Relaxed structures from a DFT study of these cases:
- a Ga dangling bond (backed by three N) with added OH near the interface of SiO2 on GaN(1-100)
- a Ga dangling bond (backed by three N) near the interface of SiO2 on GaN(1-100)

They can include metastable forms and reference structures, such as a clean host or a free molecule. Learned potentials proposed many of the starting structures, and made any amorphous part.

A periodic cell (Ga80H4N80O71Si35, charge +1, net moment 1 μB), relaxed in HSE06:
270
Lattice="12.7344 0 0 0 10.3688 0 -0.7418 0.9081 25.2844" pbc="T T T"
N 10.896 4.697 0.427
Ga 10.905 2.723 0.601
N 4.572 4.83 0.629
Ga 1.394 8.036 0.604
N 1.462 10.027 0.607
Ga 1.404 2.786 0.693
N 7.716 4.603 0.708
N 1.395 4.738 0.678
Ga 10.933 7.93 0.66
Ga 7.738 8.011 0.702
N 10.852 9.883 0.652
Ga 4.592 2.871 0.805
Ga 4.551 8.05 0.809
N 4.62 10.004 0.835
Ga 7.731 2.688 0.945
N 7.696 9.981 0.912
Ga 12.519 0.23 1.499
Ga 9.339 5.355 1.549
Ga 12.484 5.417 1.475
N 12.511 2.179 1.581
Ga 2.968 5.471 1.596
N 9.343 7.304 1.633
N 12.552 7.369 1.592
Ga 9.346 0.204 1.725
Ga 2.985 0.273 1.695
N 9.403 2.148 1.73
N 2.982 2.224 1.691
Ga 6.169 5.417 1.653
N 2.919 7.412 1.676
N 6.159 7.36 1.692
Ga 6.145 0.26 1.84
N 6.111 2.199 1.837
Ga 12.51 2.813 3.417
N 2.972 4.801 3.439
N 9.348 4.765 3.425
N 12.505 4.777 3.356
Ga 12.533 7.997 3.425
N 12.528 9.962 3.381
Ga 2.967 2.845 3.506
Ga 9.371 2.812 3.522
N 6.152 4.792 3.498
Ga 2.941 8.014 3.502
Ga 6.158 7.989 3.525
Ga 9.35 7.961 3.467
N 9.35 9.92 3.53
N 2.965 9.972 3.506
Ga 6.148 2.843 3.608
N 6.147 9.939 3.616
Ga 1.352 5.418 4.339
Ga 10.946 5.409 4.346
Ga 1.352 0.239 4.371
Ga 10.962 0.213 4.379
N 1.357 2.196 4.386
N 10.961 2.17 4.416
Ga 4.547 5.432 4.4
Ga 7.768 5.411 4.39
N 1.356 7.37 4.418
N 4.538 7.378 4.43
N 7.763 7.356 4.425
N 10.958 7.359 4.392
Ga 4.539 0.237 4.458
Ga 7.768 0.217 4.453
N 4.537 2.192 4.464
N 7.774 2.177 4.453
Ga 1.362 2.825 6.217
Ga 10.94 2.819 6.235
N 1.364 4.781 6.198
N 4.558 4.785 6.245
N 7.761 4.774 6.238
N 10.937 4.775 6.205
Ga 1.369 8.007 6.248
Ga 10.954 7.996 6.23
N 1.368 9.963 6.221
N 10.95 9.951 6.228
Ga 4.552 2.831 6.273
Ga 7.766 2.82 6.27
Ga 4.545 8.006 6.265
Ga 7.758 7.997 6.255
N 7.756 9.95 6.282
N 4.544 9.957 6.282
Ga 2.95 5.421 7.134
Ga 6.165 5.415 7.148
Ga 12.518 5.415 7.143
N 2.949 2.185 7.155
N 6.161 2.183 7.172
N 9.357 2.181 7.187
N 12.52 2.181 7.161
Ga 9.357 5.409 7.152
N -0.2 7.368 7.207
N 2.951 7.375 7.208
N 6.147 7.366 7.17
N 9.365 7.361 7.159
Ga -0.209 10.595 7.15
Ga 2.947 10.599 7.16
Ga 6.149 10.595 7.16
Ga 9.361 10.593 7.152
Ga -0.227 2.827 8.977
Ga 2.96 2.828 8.966
Ga 6.168 2.828 8.991
Ga 9.343 2.823 9.018
N -0.219 4.783 8.995
N 2.954 4.785 8.977
N 6.17 4.781 8.998
N 9.354 4.772 9.003
Ga -0.187 8.002 9.05
Ga 6.148 8 8.999
Ga 9.369 8.002 8.982
N -0.209 9.953 8.994
N 2.955 9.96 9.005
N 6.142 9.952 8.995
N 9.349 9.959 8.989
Ga 2.954 8.011 9.053
N 1.37 2.168 9.871
N 4.563 2.171 9.879
N 10.935 2.191 9.945
Ga 1.369 5.444 9.902
Ga 4.56 5.427 9.868
Ga 7.77 5.392 9.935
Ga 10.93 5.401 9.949
N 7.764 7.345 9.864
Ga 1.366 10.575 9.914
Ga 4.556 10.582 9.899
Ga 7.74 10.612 9.87
Ga 10.937 10.6 9.898
N 7.74 2.199 9.957
N 4.551 7.38 9.981
N 10.952 7.355 9.954
N 1.398 7.391 10.085
Ga 1.362 2.87 11.635
Ga 7.776 8.017 11.642
Ga 4.571 2.84 11.665
N 1.364 4.825 11.721
N 4.562 4.788 11.679
N 10.938 9.941 11.713
N 7.718 9.963 11.671
Ga 7.722 2.821 11.812
Ga 10.936 2.841 11.775
N 7.79 4.762 11.806
N 10.913 4.788 11.81
Ga 4.587 7.993 11.832
Ga 10.951 7.992 11.769
N 1.375 9.923 11.772
N 4.529 9.943 11.761
Ga 1.399 7.988 12.004
N 2.95 2.209 12.538
N -0.162 2.139 12.622
N 9.34 2.132 12.644
Ga 2.986 5.395 12.639
N 6.251 7.315 12.613
N 9.319 7.41 12.649
Ga 2.957 10.648 12.575
Ga 9.322 10.567 12.591
N 6.092 2.124 12.733
Ga 6.152 5.355 12.655
Ga -0.24 10.543 12.681
Ga 6.16 10.535 12.675
Ga -0.215 5.364 12.757
Ga 9.348 5.431 12.814
N -0.241 7.324 12.917
N 3.11 7.356 13.081
H 9.368 2.402 13.627
Si 0.042 2.752 14.249
Si 2.9 2.871 14.172
O 2.89 4.446 14.158
O 5.95 4.386 14.183
O 6.097 9.518 14.187
O 9.15 9.757 14.184
Si 5.753 2.814 14.338
O -0.13 4.333 14.256
Si 6.379 7.949 14.254
Si 9.213 8.165 14.255
O -0.297 9.635 14.263
O 2.453 9.998 14.336
Si 12.132 8.086 14.517
O 9.506 5.051 14.59
O 1.525 2.258 14.785
O 4.259 2.308 14.816
Si 3.636 7.464 14.83
O 5.206 7.069 14.95
O 7.827 7.581 14.89
O 10.597 7.739 14.941
O 11.661 1.938 15.071
H 2.227 10.61 15.06
O 6.645 2.135 15.459
O 3.779 8.956 15.603
O 2.808 6.502 15.806
O 0.163 7.444 15.773
Si 9.374 4.73 16.16
O 7.912 4.133 16.449
Si 11.384 2.326 16.614
O 10.411 3.578 16.611
Si 7.287 2.715 16.822
O 8.277 1.505 17.134
O 0.064 2.739 17.259
O 9.584 5.887 17.263
Si 3.91 9.214 17.264
O 10.8 1.065 17.423
Si 2.781 6.453 17.443
Si 0.077 7.628 17.393
O 2.725 10.296 17.479
O 0.342 9.209 17.624
O 1.262 6.662 17.934
O 3.676 7.739 17.869
O 5.245 9.722 18.015
O 6.338 3 18.074
O 3.416 5.138 18.11
Si 9.379 1.097 18.2
O 11.472 7.283 18.187
Si 1.441 10.027 18.458
Si 10.104 6.548 18.638
Si 0.458 2.55 18.815
O 9.05 10.034 18.778
O 0.891 1.021 19.062
O 1.649 3.537 19.118
O 8.935 7.531 19.147
O 9.423 2.246 19.337
O 4.161 2.855 19.325
Si 3.121 4.077 19.316
Si 5.744 2.614 19.515
O 1.946 9.056 19.608
Si 5.638 9.91 19.617
O 11.959 2.949 19.747
O 6.051 1.076 19.843
Si 8.561 8.93 19.832
O 10.436 5.619 19.941
O 6.944 9.03 20.015
Si 10.611 2.405 20.431
O 4.34 9.617 20.552
O 6.366 3.473 20.736
O 3.183 4.73 20.775
Si 2.946 8.818 20.835
O 3.348 7.279 20.893
O 10.918 0.924 20.956
O 8.181 5.337 21.168
O 5.514 5.885 21.239
O 9.419 9.134 21.202
Si 9.779 5.09 21.336
O 10.114 3.511 21.485
Si 3.914 5.935 21.521
Si 6.701 4.823 21.553
O 12.053 8.996 21.774
Si 10.715 9.928 21.793
O 2.041 9.174 22.105
O 10.357 5.767 22.721
Si 0.576 9.298 22.788
O 3.495 5.821 23.089
O 0.311 10.88 23.121
O 6.704 4.687 23.172
O 10.521 10.432 23.306
O 8.209 11.039 23.838
O 2.627 0.879 23.856
O 5.425 11.065 23.899
O 8.278 6.6 23.962
Si 9.883 6.462 24.116
O 0.565 8.436 24.146
O 5.635 6.817 24.151
Si 9.741 1.032 24.295
Si 1.097 1.284 24.27
Si 6.905 5.854 24.265
O 10.086 2.593 24.377
O 0.792 2.845 24.377
Si 4.043 6.623 24.371
O 10.447 7.918 24.383
Si 4.028 1.293 24.51
O 3.48 8.099 24.526
H 7.043 8.727 24.472
Si 6.857 1.164 24.553
O 4.069 2.885 24.551
O 6.944 2.736 24.666
H 0.684 5.979 24.996

A periodic cell (Ga80H4N80O71Si35), relaxed in HSE06:
270
Lattice="12.7344 0 0 0 10.3688 0 -0.7418 0.9081 25.2844" pbc="T T T"
N 10.885 4.683 0.443
Ga 10.89 2.71 0.614
N 4.551 4.818 0.561
Ga 1.375 8.024 0.636
N 1.446 10.013 0.614
Ga 1.384 2.77 0.692
N 7.71 4.593 0.695
N 1.371 4.723 0.67
Ga 10.917 7.925 0.681
Ga 7.725 8.005 0.697
N 10.829 9.88 0.694
Ga 4.574 2.861 0.785
Ga 4.536 8.034 0.793
N 4.606 9.991 0.828
Ga 7.717 2.682 0.941
N 7.686 9.979 0.912
Ga 12.504 0.219 1.519
Ga 12.467 5.402 1.488
N 12.496 2.165 1.585
Ga 9.323 5.344 1.557
Ga 6.146 5.403 1.621
Ga 2.956 5.452 1.569
N 9.323 7.292 1.634
N 12.534 7.356 1.607
Ga 9.323 0.198 1.749
Ga 2.973 0.26 1.697
N 9.383 2.14 1.734
N 2.967 2.211 1.68
N 6.142 7.347 1.673
N 2.912 7.393 1.668
Ga 6.127 0.248 1.836
N 6.092 2.189 1.821
Ga 12.483 2.796 3.425
N 9.318 4.748 3.423
N 2.944 4.782 3.417
N 12.473 4.757 3.357
Ga 12.501 7.98 3.436
N 12.499 9.945 3.388
Ga 2.941 2.827 3.501
Ga 9.341 2.798 3.53
N 6.119 4.776 3.47
Ga 9.32 7.944 3.471
Ga 2.916 7.991 3.498
Ga 6.13 7.969 3.515
N 9.319 9.902 3.541
N 2.936 9.951 3.499
Ga 6.118 2.826 3.6
N 6.118 9.921 3.606
Ga 1.324 5.395 4.334
Ga 1.324 0.218 4.375
Ga 10.933 0.194 4.39
N 1.331 2.174 4.38
N 7.74 2.158 4.446
N 10.932 2.151 4.416
Ga 4.518 5.41 4.39
Ga 7.732 5.391 4.385
Ga 10.912 5.388 4.353
N 1.326 7.346 4.403
N 7.731 7.335 4.412
N 10.925 7.338 4.387
N 4.512 7.354 4.412
Ga 4.509 0.214 4.457
Ga 7.734 0.198 4.458
N 4.508 2.169 4.452
Ga 1.322 2.796 6.22
Ga 10.901 2.793 6.244
N 7.72 4.747 6.225
N 10.89 4.747 6.201
N 1.315 4.751 6.184
N 4.516 4.755 6.227
Ga 1.317 7.976 6.237
Ga 10.908 7.971 6.229
N 1.321 9.934 6.213
N 10.911 9.926 6.226
Ga 4.513 2.802 6.271
Ga 7.725 2.795 6.273
Ga 4.505 7.973 6.256
Ga 7.72 7.969 6.251
N 4.5 9.927 6.271
N 7.716 9.924 6.276
N 2.908 2.15 7.144
Ga 2.904 5.386 7.124
Ga 6.123 5.384 7.147
Ga 12.468 5.382 7.146
N 6.11 7.333 7.14
N 9.326 7.333 7.148
N 12.481 2.15 7.164
N 6.119 2.152 7.162
N 9.316 2.155 7.184
Ga 9.31 5.381 7.16
N 2.896 7.337 7.161
N 12.481 7.336 7.193
Ga 2.901 10.565 7.156
Ga 6.106 10.563 7.159
Ga 9.321 10.567 7.153
Ga 12.485 10.563 7.161
Ga 2.912 2.783 8.968
Ga 6.119 2.793 8.993
Ga 9.293 2.794 9.026
Ga 12.458 2.787 8.992
N 2.89 4.736 8.953
N 6.124 4.742 8.985
N 9.297 4.741 9.003
N 12.443 4.741 8.99
Ga 6.103 7.95 8.985
Ga -0.266 7.96 9.045
Ga 2.877 7.963 9.008
Ga 9.313 7.971 8.986
N -0.261 9.914 8.997
N 2.889 9.914 8.987
N 6.091 9.91 8.976
N 9.31 9.93 8.976
N 7.728 7.323 9.838
N 1.324 2.115 9.876
N 4.512 2.116 9.864
N 7.692 2.16 9.945
Ga 1.305 5.382 9.891
Ga 4.504 5.381 9.855
N 4.467 7.328 9.86
Ga 1.318 10.524 9.93
Ga 4.497 10.531 9.879
Ga 7.691 10.569 9.856
Ga 10.886 10.564 9.908
N 10.886 2.158 9.958
Ga 7.711 5.38 9.954
Ga 10.862 5.365 9.971
N 1.31 7.333 10.029
N 10.883 7.319 9.974
N 4.485 4.695 11.641
N 7.67 9.928 11.642
Ga 1.322 2.781 11.659
Ga 4.517 2.771 11.666
N 1.277 4.735 11.702
Ga 4.562 7.916 11.722
Ga 7.632 7.961 11.68
N 4.479 9.884 11.722
N 10.881 9.9 11.716
Ga 7.671 2.81 11.802
Ga 10.884 2.813 11.798
N 7.739 4.73 11.807
N 10.832 4.762 11.842
Ga 10.836 7.951 11.806
N 1.319 9.862 11.793
Ga 1.289 7.914 11.927
N 6.114 7.229 12.413
N -0.212 2.089 12.644
N 2.911 2.084 12.585
N 9.285 2.103 12.637
Ga 2.92 5.295 12.576
Ga 6.073 5.392 12.638
Ga 2.92 10.495 12.616
Ga 6.11 10.532 12.591
Ga 9.252 10.541 12.567
N 6.054 2.126 12.714
N 9.194 7.402 12.711
Ga -0.299 10.496 12.695
Ga -0.28 5.319 12.764
N 2.953 7.241 12.816
Ga 9.245 5.425 12.856
N -0.337 7.281 12.935
H 9.293 2.347 13.627
O 2.842 4.395 14.139
Si 2.885 2.813 14.198
O 5.876 4.405 14.169
O 9.128 9.797 14.187
O 6.108 9.897 14.246
Si 0.026 2.708 14.27
Si 5.748 2.826 14.331
O -0.18 4.289 14.265
Si 9.077 8.204 14.302
O -0.322 9.601 14.276
O 2.928 9.331 14.397
Si 3.377 7.671 14.454
Si 12.035 8.07 14.541
O 9.326 5.117 14.667
O 1.503 2.224 14.815
O 4.269 2.297 14.844
O 4.941 7.57 14.755
O 7.669 7.816 15.041
O 10.49 7.76 14.961
O 11.658 1.9 15.112
Si 6.207 8.563 15.086
H 2.941 9.782 15.268
O 6.734 2.255 15.447
O 2.712 6.806 15.639
O 0.08 7.485 15.82
Si 9.316 4.784 16.238
O 10.291 3.538 16.545
Si 11.34 2.355 16.623
O 5.839 9.017 16.599
O 7.866 4.238 16.707
Si 7.295 2.747 16.874
O 3.236 9.886 17.143
O 8.322 1.565 17.206
Si 2.902 6.464 17.242
O -0.05 2.955 17.274
O 9.725 5.93 17.316
O 10.828 1.059 17.447
Si 0.222 7.694 17.422
Si 4.576 8.992 17.575
O 0.715 9.215 17.689
O 3.423 5.011 17.753
O 4.022 7.494 17.779
O 1.431 6.709 17.883
O 6.272 2.81 18.097
Si 1.971 10.073 18.214
Si 9.431 1.159 18.268
O 11.598 7.437 18.25
O 1.514 1.222 18.373
Si 0.667 2.56 18.659
Si 10.214 6.678 18.66
O 5.136 9.607 18.908
O 9.017 10.177 18.988
O 1.662 3.71 19.113
Si 3.187 4.162 19.138
O 9.002 7.649 19.147
O 9.641 2.354 19.343
O 4.136 2.869 19.34
Si 5.72 2.637 19.587
O 2.481 9.562 19.637
O -0.44 2.486 19.812
O 10.564 5.761 19.97
Si 8.641 8.98 19.99
O 6.097 1.216 20.239
Si 5.755 10.017 20.311
Si 10.829 2.36 20.451
O 3.401 5.004 20.481
O 7.106 9.141 20.503
O 6.357 3.668 20.645
O 3.564 7.5 20.784
Si 3.143 9.025 20.999
O 10.835 0.906 21.104
O 8.341 5.278 21.183
O 5.708 6.089 21.23
Si 9.952 5.122 21.334
O 9.549 9.018 21.323
O 10.474 3.591 21.424
Si 4.086 6.124 21.38
O 4.536 9.797 21.367
Si 6.805 4.925 21.524
O 12.088 8.955 21.822
Si 10.767 9.891 21.909
O 2.009 9.085 22.107
O 10.442 5.774 22.763
Si 0.593 9.255 22.833
O 3.582 5.915 22.927
O 6.736 4.711 23.135
O 0.324 10.844 23.131
O 10.568 10.372 23.429
O 8.22 11.036 23.844
O 2.623 0.856 23.854
O 5.433 11.063 23.91
O 8.302 6.593 23.955
Si 9.904 6.453 24.138
O 5.655 6.824 24.155
O 0.579 8.399 24.189
Si 9.745 1.017 24.335
Si 1.092 1.264 24.28
Si 6.922 5.855 24.256
Si 4.054 6.628 24.299
O 10.087 2.58 24.384
O 0.784 2.825 24.376
O 10.461 7.907 24.417
Si 4.025 1.278 24.504
O 4.053 2.871 24.533
O 3.486 8.098 24.495
H 7.058 8.733 24.467
Si 6.863 1.166 24.557
O 6.948 2.74 24.653
H 0.646 5.969 24.991

A periodic cell (Ga80H4N80O71Si35, charge +2), relaxed in HSE06:
270
Lattice="12.7344 0 0 0 10.3688 0 -0.7418 0.9081 25.2844" pbc="T T T"
N 10.89 4.704 0.419
Ga 10.905 2.73 0.582
N 4.579 4.845 0.63
Ga 10.948 7.943 0.646
Ga 1.391 8.05 0.603
N 1.461 10.04 0.607
Ga 1.401 2.802 0.676
N 7.714 4.614 0.702
N 1.395 4.754 0.666
N 10.851 9.891 0.652
Ga 4.588 2.887 0.791
Ga 7.732 8.032 0.774
Ga 4.534 8.067 0.801
N 4.617 10.016 0.833
Ga 7.731 2.701 0.928
N 7.692 9.98 0.912
Ga 12.522 0.245 1.488
Ga 9.342 5.353 1.534
Ga 12.482 5.427 1.461
N 12.508 2.194 1.569
Ga 6.168 5.419 1.647
Ga 2.966 5.484 1.584
N 9.344 7.311 1.623
N 12.549 7.379 1.594
Ga 9.355 0.222 1.714
Ga 2.979 0.291 1.684
N 2.981 2.241 1.678
N 9.4 2.159 1.721
N 2.917 7.426 1.676
N 6.153 7.371 1.689
Ga 6.133 0.279 1.832
N 6.113 2.211 1.828
N 12.502 4.792 3.346
Ga 12.508 2.83 3.403
N 2.968 4.817 3.43
N 9.345 4.781 3.417
Ga 12.532 8.014 3.418
N 12.524 9.978 3.372
Ga 9.368 2.829 3.514
Ga 2.963 2.862 3.493
N 6.15 4.807 3.495
Ga 2.934 8.033 3.496
Ga 6.149 8.01 3.535
Ga 9.351 7.983 3.474
N 9.345 9.934 3.522
N 2.963 9.989 3.497
Ga 6.148 2.86 3.603
N 6.146 9.955 3.61
Ga 1.347 5.433 4.331
Ga 10.945 5.42 4.338
Ga 7.767 0.239 4.446
Ga 10.963 0.233 4.368
Ga 1.348 0.258 4.361
Ga 4.53 0.258 4.449
N 1.354 2.212 4.371
N 7.772 2.194 4.444
N 10.959 2.187 4.403
Ga 4.539 5.445 4.394
Ga 7.767 5.424 4.385
N 1.352 7.385 4.409
N 4.535 7.392 4.42
N 7.76 7.371 4.412
N 10.954 7.373 4.38
N 4.535 2.209 4.451
Ga 1.36 2.843 6.207
Ga 10.938 2.837 6.228
N 1.361 4.797 6.185
N 4.556 4.801 6.234
N 7.76 4.79 6.228
N 10.935 4.792 6.194
Ga 1.367 8.024 6.241
Ga 10.954 8.014 6.227
N 1.364 9.979 6.203
N 10.943 9.966 6.21
Ga 4.55 2.849 6.269
Ga 7.765 2.838 6.269
Ga 4.543 8.022 6.264
Ga 7.757 8.015 6.258
N 4.544 9.972 6.267
N 7.755 9.964 6.27
N 2.947 2.2 7.138
N 12.518 2.196 7.145
Ga 2.943 5.436 7.132
Ga 6.16 5.429 7.147
Ga 12.515 5.43 7.142
N 9.365 7.375 7.145
Ga 9.361 10.612 7.147
Ga 12.521 10.613 7.138
N 6.159 2.199 7.158
N 9.356 2.196 7.174
Ga 9.356 5.423 7.151
N -0.203 7.381 7.191
N 2.948 7.388 7.189
N 6.146 7.381 7.155
Ga 2.94 10.616 7.151
Ga 6.145 10.614 7.156
Ga -0.227 2.842 8.973
Ga 2.959 2.84 8.964
Ga 6.165 2.841 8.992
Ga 9.344 2.836 9.019
N -0.22 4.795 8.982
N 2.954 4.795 8.961
N 6.171 4.792 8.983
N 9.354 4.784 8.989
Ga 6.144 8.012 9.001
Ga 9.375 8.014 8.982
N -0.221 9.962 8.959
N 2.952 9.971 8.975
N 6.143 9.963 8.976
N 9.349 9.97 8.972
Ga -0.181 8.014 9.051
Ga 2.95 8.024 9.051
N 7.767 7.353 9.842
N 1.366 2.18 9.852
N 4.563 2.182 9.861
N 7.741 2.208 9.943
N 10.936 2.201 9.933
Ga 4.556 5.438 9.872
Ga 7.769 5.401 9.939
Ga 1.369 5.457 9.91
N 10.954 7.366 9.942
Ga 1.355 10.584 9.9
Ga 4.546 10.593 9.897
Ga 7.739 10.624 9.87
Ga 10.94 10.611 9.901
Ga 10.929 5.412 9.954
N 4.548 7.389 9.962
N 1.398 7.399 10.068
Ga 1.366 2.873 11.64
Ga 7.782 8.024 11.634
Ga 4.562 2.842 11.67
N 1.367 4.83 11.713
N 4.566 4.791 11.665
N 1.347 9.927 11.696
N 4.523 9.952 11.722
N 7.725 9.969 11.657
N 10.943 9.954 11.698
Ga 7.718 2.822 11.818
Ga 10.946 2.842 11.784
N 7.79 4.763 11.789
N 10.912 4.79 11.796
Ga 4.572 8.007 11.839
Ga 10.963 8.008 11.775
Ga 1.42 8.02 12.041
N 2.948 2.223 12.52
N -0.159 2.146 12.62
N 9.342 2.132 12.638
N 6.256 7.316 12.57
N 9.321 7.405 12.631
Ga 2.926 10.641 12.6
Ga 9.334 10.566 12.6
N 6.095 2.118 12.717
Ga 2.993 5.416 12.655
Ga 6.147 5.361 12.656
Ga -0.203 10.546 12.704
Ga 6.143 10.532 12.66
Ga -0.211 5.38 12.752
Ga 9.346 5.428 12.821
N -0.242 7.332 12.909
N 3.108 7.362 13.074
H 9.37 2.409 13.62
Si 2.897 2.872 14.17
O -0.179 4.355 14.242
O 5.985 4.37 14.165
O 2.932 4.453 14.152
Si 6.364 7.93 14.228
O 6.084 9.499 14.155
O 12.275 9.633 14.245
O 9.134 9.736 14.175
O 2.337 9.997 14.155
Si 0.037 2.775 14.258
Si 5.757 2.804 14.336
Si 9.201 8.145 14.251
Si 12.097 8.078 14.524
O 9.458 5.005 14.584
O 1.512 2.34 14.794
O 4.264 2.3 14.794
O 5.197 7.011 14.86
Si 3.648 7.514 14.889
O 7.81 7.557 14.864
O 10.569 7.676 14.935
H 2.765 10.24 14.978
O 11.651 1.951 15.064
O 6.65 2.122 15.453
O 2.822 6.514 15.836
O 0.15 7.444 15.763
O 3.896 8.896 15.752
Si 9.351 4.706 16.167
O 7.892 4.115 16.488
Si 11.375 2.312 16.616
O 10.388 3.555 16.615
Si 7.278 2.683 16.833
O 8.273 1.473 17.132
O 0.046 2.739 17.268
O 9.58 5.878 17.251
O 10.794 1.044 17.421
Si 0.086 7.612 17.389
Si 3.962 9.131 17.366
Si 2.772 6.421 17.473
O 0.401 9.178 17.623
O 2.818 10.254 17.621
O 1.234 6.603 17.926
O 3.645 7.678 18.004
O 6.329 2.933 18.093
O 3.399 5.082 18.112
O 5.314 9.616 18.11
Si 9.375 1.075 18.201
O 11.462 7.297 18.175
Si 1.471 10 18.491
Si 10.103 6.547 18.621
Si 0.45 2.523 18.816
O 9.038 10.024 18.81
O 0.871 0.994 19.054
O 8.929 7.517 19.149
O 1.64 3.499 19.154
O 9.418 2.227 19.337
Si 3.115 4.034 19.325
O 4.157 2.814 19.355
Si 5.737 2.571 19.54
O 1.887 9.048 19.7
Si 5.656 9.866 19.698
O 11.955 2.929 19.757
O 6.045 1.044 19.914
O 10.434 5.613 19.929
Si 8.57 8.908 19.858
O 6.97 9.009 20.129
Si 10.604 2.394 20.428
O 4.344 9.575 20.619
O 6.361 3.459 20.75
O 3.191 4.694 20.788
O 3.308 7.25 20.938
Si 2.936 8.797 20.875
O 10.907 0.92 20.982
O 8.176 5.335 21.172
O 5.511 5.883 21.243
O 9.45 9.093 21.221
Si 9.774 5.082 21.315
O 10.104 3.505 21.483
Si 6.696 4.818 21.542
Si 3.91 5.909 21.519
O 12.07 8.983 21.787
Si 10.73 9.912 21.793
O 2.069 9.158 22.177
O 10.338 5.763 22.716
Si 0.586 9.285 22.799
O 3.531 5.794 23.108
O 0.307 10.868 23.134
O 6.702 4.709 23.178
O 10.526 10.408 23.319
O 8.205 11.006 23.847
O 2.626 0.899 23.858
O 5.426 11.054 23.903
O 8.271 6.655 23.98
Si 9.88 6.471 24.097
O 5.65 6.873 24.172
O 0.55 8.424 24.166
Si 9.744 1.023 24.281
Si 1.091 1.294 24.259
Si 6.905 5.879 24.254
O 10.07 2.587 24.371
O 0.784 2.854 24.369
Si 4.052 6.635 24.363
O 10.459 7.918 24.387
Si 6.856 1.165 24.539
Si 4.029 1.302 24.499
O 3.475 8.105 24.529
H 7.074 8.715 24.507
O 4.097 2.892 24.55
O 6.961 2.733 24.659
H 0.683 6 24.985
